Simulation summary

According to DFT-HSE06, ZnCd4S2Se3 (space group R3m) (+1% biaxial strain in the (0001) plane) has a volume per atom of 26.7 Å³ per atom.
At the PET-MAD-S 1.6 (machine-learned potential) level, Cd2Zn2S3Se (space group Pmm2) shows a volume per atom of 23.1 Å³ per atom.
According to r²SCAN+D4, Sr3CuAg2As3 (space group R32) (4 GPa) has a volume per atom of 22.7 Å³ per atom.
According to TPSS, TiNbZn6 (space group P4/mmm) has a volume per atom of 14.5 Å³ per atom.
According to DFT-PBEsol, MgCd2SeTe2 (space group P3m1) has a volume per atom of 31.5 Å³ per atom.
At the HISS+SOC level, HfRu2B2 (space group I4/mmm) (12 GPa) shows a volume per atom of 11.4 Å³ per atom.
At the PET-MAD-S 1.6 (machine-learned potential) level, ordered In0.125Sc0.125Al0.75N (space group P3m1) shows a volume per atom of 11.5 Å³ per atom.
According to DFT-PBEsol, Sr2Hf3O8 (space group C2/m) (4.5 GPa) has a volume per atom of 14.4 Å³ per atom.
At the PET-OMat-S (machine-learned potential) level, Al5PBi2Sb2 (space group Imm2) shows a volume per atom of 29.3 Å³ per atom.
At the DFT-HSE06 level, ordered Sn2.5Ge0.5C2 (space group I-4) shows a volume per atom of 17.9 Å³ per atom.
According to DFT-r2SCAN, BaSr3Ca2S6 (space group Cm) has a volume per atom of 26.9 Å³ per atom.
According to BEEF-vdW, β-krypton difluoride (1.5 GPa) has a volume per atom of 20.4 Å³ per atom.
According to r²SCAN50, PbZn3TeSe3 (space group Pm) has a volume per atom of 26.7 Å³ per atom.
At the HSEsol+SOC level, Ti2RhCuAl2 (space group P-6m2) shows a volume per atom of 14.2 Å³ per atom.
According to MACE-MPA-0 (machine-learned potential), CoNiB2 (space group Amm2) has a volume per atom of 7.9 Å³ per atom.
According to r²SCAN+rVV10, Sr2Cu2NiO2Se2 (space group I4/mmm) has a volume per atom of 16.4 Å³ per atom.